First-principles data

1. Sr2AuAsO6 (C2/m), -1.5% biaxial strain in the (010) plane: DFT-PBEsol volume 12.9 Å³/atom
2. stannite-type Cu$_2$GeS$_4$Zn, +2% [001] uniaxial strain: DFT-PBEsol volume 18.4 Å³/atom
3. ClFeO$_4$W (Pmmn, orthorhombic), 90° spiral magnetic order: DFT-HSE06 magnetic moment 0.00 μB/atom
4. Ba$_2$LaO$_6$Ta (R-3, rhombohedral), -0.75% [1-100] uniaxial strain: DFT-PBEsol (remark: doubtful) hole mass (harmonic mean over directions) 1.471 m_e
5. Hg$_3$MgSe$_3$Te (P3m1, trigonal), +3% biaxial strain parallel to (11-20): DFT-PBEsol volume 30.5 Å³/atom
6. CuCr5Se8 (F-43m), +2.4% biaxial strain in the (001) plane, other dimensions held: DFT-r2SCAN density of states within about 0.4 eV of the Fermi level 0.290 states/eV per atom, spin polarisation near the Fermi level 83.99 %, largest spin moment on one atom 3.616 μB, energy relative to the unstrained cell 11.13 meV/atom, mean in-plane stress, positive in tension 3.522 GPa
7. Al$_6$CuNi$_2$ (Immm, orthorhombic): MACE-MPA-0 (machine-learned potential) bulk modulus 104 GPa
8. C$_{14}$H$_{10}$In$_2$Cl$_4$O$_4$ (P-1, triclinic): HSE06+D3(BJ) volume 13.0 Å³/atom
9. AlFeGaTa$_6$ (P-6, hexagonal), -0.5% [0001] uniaxial strain: BEEF-vdW density of states within about 0.2 eV of the Fermi level 0.610 states/eV per atom
10. CrPt$_6$Sb (P4/mmm, tetragonal): DFT (LDA) density of states within about 0.2 eV of the Fermi level 1.069 states/eV per atom, spin polarisation near the Fermi level 56.37 %, largest spin moment on one atom 2.799 μB
11. BS (P-3m1, trigonal): r²SCAN+D4 calculated smallest direct gap 3.491 eV
12. Hf4Se3Te5, sheet, -0.75% biaxial strain in its plane: DFT-r2SCAN electron affinity 4.76 eV